Simulation summary

Within PBEsol ΔSCF on r²SCAN+rVV10 geometries, a C atom (bonded to 3 C) of intact adsorbed Pt(MeCp)Me3 on bare GaN(10-10) (coverage 1.01 per nm²) (remark: not checked against measurements; partly dissociated, with a bond stretched by over 18%; at best metastable, as a reacted form is lower) is found to have a core-level C 1s binding-energy shift (relative to C bonded to 3 C and Pt in gaseous Pt(MeCp)Me3) of -1.19 eV.
Within r²SCAN+rVV10, the reaction Si2H6(g) → SiH3* + SiH3* (dissociative adsorption; SiH3 goes to the Ge atom and SiH3 to the Sn atom) at neighbouring atoms of two dimers in one row (bare Ge and bare Sn) on 2×1-reconstructed Ge(001), otherwise H-terminated (cell cross-section 2.56 nm² parallel to the surface) is found to have a zero-point energy correction to the activation energy from the adsorbed state of 0.01 eV, a ZPE correction to the transition state energy, referenced to the separated reactants of 0.03 eV, a ΔE_ZPE of adsorption, prior to reaction of 0.02 eV and a zero-point energy correction to the reaction energy from the separated reactants to the product of 0.04 eV.
Within PBEsol on r²SCAN geometries, Y substituting for Ru in amorphous Ru₈₀P₂₀ (site average) (remark: not checked against measurements; a learned potential made the glass) is found to have a substitution energy with bulk Y and bulk Ru as reference states of -0.54 eV.
One HF molecule in a-SiO_x with x = 1.75 (simulation cell: Si₄₀O₇₀) (min.-energy site, 1 cell, d(center–nearest atom) = 2.74 Å in pristine glass, min. contact d(H···O) = 1.77 Å) was studied in rev-vdW-DF2 on r²SCAN+rVV10 geometries (remark: not checked against measurements; the glass is a bond-switching model), where its solution energy E_sol (gas-phase reference, negative = bound) equals -0.40 eV.
A C atom (bonded to H, O and 2 C) of intact adsorbed iPrOH on bare Pd(111) surface (coverage 0.95 × 10¹⁴ cm⁻²) was studied in r²SCAN ΔSCF on r²SCAN+rVV10 geometries, where its E_B(C 1s) (E_F = 0, calibrated to one experimental line) equals 286.32 eV.
gaseous CHF2CH2 (name: 2,2-difluoroethyl radical) was studied in G0W0@ωB97X-D3(BJ)//ωB97X-D3(BJ) (remark: not checked against measurements), where its binding energy of occupied level 1 counted down from the HOMO, degenerate levels counted once equals 10.3 eV, its binding energy of occupied level 2 counted down from the HOMO, degenerate levels counted once equals 13.3 eV, its binding energy of occupied level 3 counted down from the HOMO, degenerate levels counted once equals 14.8 eV, its binding energy of occupied level 4 counted down from the HOMO, degenerate levels counted once equals 15.0 eV, its binding energy of occupied level 5 counted down from the HOMO, degenerate levels counted once equals 15.5 eV and its binding energy of occupied level 6 counted down from the HOMO, degenerate levels counted once equals 16.0 eV.
Within r²SCAN+rVV10, the band of the O-H stretch of OH bonded to Ga (one mode per cell) at the reacting site before the step O-H* + Si(OEt)4 → O-Si(OEt)3* + EtOH on amorphous InGaZnO4 with 6.9 OH per nm² (1.2 nm² cell) (remark: such values missed their lab check in r2SCAN+rVV10; one small patch, and a learned potential made the glass) is found to have a harmonic frequency ω of 3814 cm⁻¹, a fundamental frequency in the Morse oscillator model of 3628 cm⁻¹ and a vibrational wavenumber in the harmonic approximation with hydrogen exchanged for deuterium of 2776 cm⁻¹.
Within r²SCAN ΔSCF, a Zn atom (neighbours O at 1.97, 1.98, 2.09 and 2.39 Å; H at 1.70 Å; nearest metal In at 3.07 Å; 1.7 Å from the defect) at interstitial H (charge -1; as H on metal; nearest metals Zn at 1.7 Å, Zn at 1.8 Å, In at 3.0 Å, Ga at 3.0 Å and In at 3.2 Å) in amorphous In-Ga-Zn oxide (In:Ga:Zn = 2:1:2) (remark: not checked against measurements; a learned potential made the glass; usually not the lowest form at this charge; without the cell's charged background, about 0.2 eV higher per unit of positive charge) is found to have a Zn 2p XPS binding energy shift vs. the mean over Zn atoms in the defect-free film of -0.26 eV.
Ru [Fm-3m] (in tension along [211], other stresses relaxed) was studied in RPBE (remark: past the first instability in r2SCAN), where its true stress in tension at 21.2% strain equals 41.5 GPa and its true stress in tension at 22.5% strain equals 39.7 GPa.
the reaction Ir(EtCp)(chd)* → Ir(chd)* + (EtCp)* on Ir(111) precovered with 5.6 NH per nm² (1.61 nm² cell, chd: 1,3-cyclohexadiene) was studied in harmonic transition-state theory on optB88-vdW//rev-vdW-DF2 (remark: the same calculation in rev-vdW-DF2 missed its lab check on clean surfaces' barriers; the layer rearranges into a lower form than its reference; counts from the reactant's rearranged layer; the top may be too high, as its layer is in a higher form than the reactant's; the search may have missed a lower arrangement of the layer; the path may rise further; only an estimate, as no saddle converged; may be too fast, as any rise to the separated fragments isn't counted), where its log₁₀ of the forward rate constant k_f (s⁻¹) at 200 °C equals -2.3, its log₁₀ of the forward rate constant k_f (s⁻¹) at 300 °C equals 0.3 and its log₁₀ of the forward rate constant k_f (s⁻¹) at 400 °C equals 2.1.
An added F atom (bonded to 1 In at 2.21 Å and 2 Hf at 2.28 to 2.35 Å; 2.3 Å into the amorphous HfO2 from the interface) at an O vacancy with added F (charge +1; 2.3 Å into the amorphous HfO2 from the interface) in a stack of amorphous HfO₂ on an amorphous In₂O₃ substrate was studied in hybrid DFT (HSE06) (remark: one small model of the interface), where its ground-state F partial charge from intrinsic atomic orbitals equals -0.52 e.
Within transition-state theory on rev-vdW-DF2//r²SCAN+rVV10, the etch step (*Si)SiF3 + Br(g) → *Si• + SiBrF3(g) (Br• breaking the last Si-Si back bond; once the site has reacted with 2 F2) on Si(110) covered by 1 ML F (one per top Si atom) (simulation cell with a 1.25 nm² cross-section parallel to the surface) (remark: r2SCAN+rVV10 missed its lab check on barriers; a lower path may exist; semilocal DFT tends to lower or remove radicals' barriers) is found to have a log10 of the first-order rate constant in s⁻¹ for reaction of the adsorbed reactant at 25 °C of 7.6 and a log10 of the first-order rate constant in s⁻¹ for reaction of the adsorbed reactant at 250 °C of 9.6.
Within RPBE//rev-vdW-DF2, the reaction 5 TiCpCl3(g) + 3 SiCl4(g) + 16 H2(g) → Ti5Si3(s) + 5 CpH(g) + 27 HCl(g) (remark: this method missed its lab check, putting depositions too far uphill) is found to have a ΔE_elec of reaction of 24.23 eV, a free energy change of the reaction at 200 °C, 1 bar of each gas of 18.13 eV, a free energy change of the reaction at 300 °C, 1 bar of each gas of 16.82 eV and a free energy change of the reaction at 400 °C, 1 bar of each gas of 15.55 eV.
Within HSE06 ΔSCF on r²SCAN+rVV10 geometries, a C atom (in C8H19N2OW; bonded to N and 3 C; one of 2 alike) of the adsorbed product of the step O-W(NtBu)2(NMe2)* + H2O → O-W(NtBu)2(OH)* + HNMe2 (earlier: W(NtBu)2(NMe2)2 binds at O-H and loses NMe2 as HNMe2) on hydroxylated monoclinic HfO2(-111), with 2.3 terminal OH and 2.3 bridging OH per nm² (coverage 0.76 per nm²) (remark: not checked against measurements; the product may have lower forms) is found to have a core-level C 1s binding-energy shift (relative to C bonded to N and 3 C in gaseous W(NtBu)2(NMe2)2) of -0.01 eV.
Within HSE06 ΔSCF on r²SCAN+rVV10 geometries, a surface Ga atom (bonded to 3 As, and to F of the adsorbate; 0.3 Å below the adsorbate-free surface's top heavy atom) beside the adsorbed product of the step WF6 → WF5* + F* on clean (110) surface of GaAs (coverage 0.74 × 10¹⁴ cm⁻²) (remark: its lab check passed, but had no case like this; the product may have lower forms; less sure, as electrons probably drifted into a level that the hole pulls down) is found to have a binding energy offset of the gallium 2p3/2 photoemission peak from the substrate's own peak of 0.03 eV.
Within HSE06 ΔSCF on r²SCAN+rVV10 geometries, a Cl atom (in Cl5Si2; bonded to Si; one of 4 alike) of the adsorbed product of the step O-H* + Si2Cl6 → O-Si(SiCl3)Cl2* + HCl (SiCl3 = trichlorosilyl) on OH-terminated bixbyite In₂O₃(111) with a bridging OH density of 3.4 nm⁻² (coverage 0.56 × 10¹⁴ cm⁻²) (remark: not checked against measurements; the product may have lower forms) is found to have an E_B(Cl 2p3/2) − E_B(Cl 2p3/2, Cl bonded to Si in Si₂Cl₆ gas) of -2.40 eV.